First-principles data

| Crystal | Space group | Case | Theory | Remark | Result |
|---|---|---|---|---|---|
| SnC2N2Se2 | P-1 | at 3 GPa | evGW0@r2SCAN | - | computed direct gap E_g,dir 3.398 eV |
| KRhSe₂ | R3̄m | - | r2SCAN | - | directionally averaged hole effective mass (harmonic mean) 1.242 mₑ |
| C₆H₄ClAs₃ | P1̄ | - | HISS | - | computed energy band gap 1.5 eV |
| Ti₃Fe₂Pt | P4/mmm | - | OFR2 | - | volume per atom 13 Å³ per atom |
| Rb₂AlGaS₄ | C2 | - | DD-r2SCANH | doubtful: the cell may not be fully relaxed | computed energy band gap 5.4 eV |
| RbMgAuTe₂ | Cmme | - | PET-MAD-S 1.6 (machine-learned potential) | - | bulk modulus B_0 18 GPa |
| BaAl2Ga2O7 | P63/m | at 4.5 GPa | r2SCAN | - | directionally averaged hole effective mass (harmonic mean) 2.202 mₑ |
| Sn₄Ta₄TeSe₃ | I4mm | under biaxial strain of +1% in the (001) plane | AM05 | - | computed energy band gap 0.0 eV |
| Cs₅AuO₂Se | P4/mmm | - | LAK | - | 589 nm reflectivity 14.40 %; index of refraction at 589 nm 2.221; absorption index k at 589 nm 0.054; index of refraction at 193 nm 1.437; absorption index k at 193 nm 0.848 |
| Li4Sr4As3P | Pm | - | r2SCAN | - | volume per atom 23 Å³ per atom |
| Sn₆PdSe₂ | P6̄2m | - | PBEsol | - | lowest zone-center optical phonon frequency (negative if imaginary) -63.64 cm⁻¹ |
| Ca₃Ag₂Sn₂As₄ | P3̄m1 | under biaxial strain of +0.5% in the (0001) plane | LDA | - | average DOS within approximately ±0.4 eV of the Fermi level 0.155 states/eV per atom |